* TaZr5SiC3 (space group P3m1): r²SCAN reflectance at 589 nm 52.76 %, index of refraction at 589 nm 3.241, imaginary part of the refractive index at 589 nm 3.075, index of refraction at 193 nm 1.577, imaginary part of the refractive index at 193 nm 1.898
* Ga2CoFe5 (space group Pbam): BEEF-vdW reflectance at 589 nm 66.88 %, index of refraction at 589 nm 2.421, imaginary part of the refractive index at 589 nm 4.188, index of refraction at 193 nm 1.512, imaginary part of the refractive index at 193 nm 2.068
* Ag2ZnSnSeTe3 (space group Cm): PBEsol reflectance at 589 nm 29.78 %, index of refraction at 589 nm 3.199, imaginary part of the refractive index at 589 nm 0.769, index of refraction at 193 nm 1.384, imaginary part of the refractive index at 193 nm 2.099
* Ge4S2SeTe (space group P4/mmm): PBEsol reflectance at 589 nm 71.44 %, index of refraction at 589 nm 4.328, imaginary part of the refractive index at 589 nm 5.676, index of refraction at 193 nm 1.366, imaginary part of the refractive index at 193 nm 1.521
* BiAuCa (space group P6_3mc), +3% biaxial strain in the (0001) plane, other dimensions held: PBEsol reflectance at 589 nm 56.25 %, index of refraction at 589 nm 4.554, imaginary part of the refractive index at 589 nm 3.285, index of refraction at 193 nm 0.938, imaginary part of the refractive index at 193 nm 1.915
* NiPdYBaO5 (space group P4mm): PBEsol reflectance at 589 nm 45.08 %, index of refraction at 589 nm 1.944, imaginary part of the refractive index at 589 nm 2.343, index of refraction at 193 nm 2.000, imaginary part of the refractive index at 193 nm 1.000
* Sn4S2Se5Te (space group P3m1): r²SCAN reflectance at 589 nm 32.25 %, index of refraction at 589 nm 3.441, imaginary part of the refractive index at 589 nm 0.772, index of refraction at 193 nm 1.770, imaginary part of the refractive index at 193 nm 2.528
* AlNi6Ti (space group Pmm2): MGGAC reflectance at 589 nm 60.00 %, index of refraction at 589 nm 3.410, imaginary part of the refractive index at 589 nm 3.827, index of refraction at 193 nm 1.300, imaginary part of the refractive index at 193 nm 1.924